Simulation summary

Formula, Symmetry, Theory, Result
Nd₂SiO₄Se, "Pbcm, orthorhombic", r²SCAN, minimum silicon–oxygen bond distance d_min 1.63 Å; minimum neodymium–oxygen bond distance d_min 2.47 Å; minimum neodymium–selenium bond distance d_min 2.98 Å
Zr₃Co₆Ga₂, "Im3̄m, cubic", r²SCAN, minimum cobalt–gallium bond distance d_min 2.42 Å; minimum zirconium–cobalt bond distance d_min 2.67 Å
Ni7Pt5, P2, r²SCAN, minimum nickel–platinum bond distance d_min 2.52 Å; shortest Ni–Ni distance 2.58 Å
WCrCo₂, "P4/mmm, tetragonal", r²SCAN, minimum chromium–cobalt bond distance d_min 2.56 Å; minimum tungsten–cobalt bond distance d_min 2.56 Å
TlScS₂, "R3̄m, rhombohedral", r²SCAN, minimum scandium–sulfur bond distance d_min 2.60 Å; minimum thallium–sulfur bond distance d_min 3.19 Å
FeCoNi₂, "P4/mmm, tetragonal", r²SCAN, minimum iron–cobalt bond distance d_min 2.46 Å; shortest Ni–Ni distance 2.46 Å
Ac2AgIrO8, P-1, r²SCAN, minimum iridium–oxygen bond distance d_min 1.85 Å; minimum silver–oxygen bond distance d_min 2.00 Å; minimum actinium–oxygen bond distance d_min 2.50 Å
BaIrSnGe₂, "I4mm, tetragonal", r²SCAN, minimum iridium–germanium bond distance d_min 2.51 Å; minimum iridium–tin bond distance d_min 2.64 Å; minimum barium–tin bond distance d_min 3.45 Å
Fe₂PtAu, "Pmmm, orthorhombic", r²SCAN, shortest Fe–Fe distance 2.53 Å; minimum iron–platinum bond distance d_min 2.68 Å; minimum platinum–gold bond distance d_min 2.73 Å
BaLa2Se3, P-3m1, r2SCAN+rVV10, minimum lanthanum–selenium bond distance d_min 3.04 Å; minimum barium–selenium bond distance d_min 3.24 Å
CoRu₂B₂, "P4/mbm, tetragonal", r²SCAN, shortest B–B distance 1.85 Å; minimum cobalt–boron bond distance d_min 2.11 Å; minimum ruthenium–boron bond distance d_min 2.26 Å
Ti₅Si₂Sb, "I4/mcm, tetragonal", r²SCAN, shortest Si–Si distance 2.45 Å; minimum titanium–silicon bond distance d_min 2.56 Å; minimum titanium–antimony bond distance d_min 2.79 Å
Li2CrO4, R-3, r²SCAN, minimum chromium–oxygen bond distance d_min 1.64 Å; minimum lithium–oxygen bond distance d_min 1.93 Å
BaCe2PdS5, I4/mcm, r²SCAN, minimum palladium–sulfur bond distance d_min 2.38 Å; minimum cerium–sulfur bond distance d_min 2.68 Å; minimum barium–sulfur bond distance d_min 3.40 Å
PtCr2O6, Pnnm, r2SCAN+U, minimum chromium–oxygen bond distance d_min 1.88 Å; minimum platinum–oxygen bond distance d_min 1.98 Å
La4NiPd, P4/mcc, r²SCAN, minimum lanthanum–nickel bond distance d_min 3.03 Å; minimum lanthanum–palladium bond distance d_min 3.15 Å